First-principles data

polar orthorhombic (Pca21) ZrO2 with Sn on 6.25% of the cation sites (clamped to the polar phase's (001) plane at -2% biaxial strain, in its own lowest orientation, one quasi-random Zr30Sn2O64 cell) was studied in r2SCAN+rVV10, where its effective coordination number around Sn equals 6.3, its mean bond length at Sn sites equals 2.108 Å, its effective coordination number around Zr equals 6.7, its mean bond length at Zr sites equals 2.145 Å, its effective coordination number around O equals 3.4 and its mean bond length at O sites equals 2.141 Å.
Within r2SCAN+rVV10, polar orthorhombic (Pca21) HfO2 with Sn on 6.25% of the cation sites (clamped to the polar phase's (001) plane at 0% biaxial strain, in its own lowest orientation, one quasi-random Hf30Sn2O64 cell) is found to have an effective coordination number around Sn of 6.6, a mean bond length at Sn sites of 2.116 Å, an effective coordination number around Hf of 6.8, a mean bond length at Hf sites of 2.132 Å, an effective coordination number around O of 3.4 and a mean bond length at O sites of 2.129 Å.